Computed values

Te3Se5 in Pm-3m | DFT (LDA) (remark: doubtful: it includes the strain energy of another functional's geometry) | enthalpy of mixing ΔH_mix with respect to pure Pm-3m tellurium and Pm-3m selenium: 2.169 meV per atom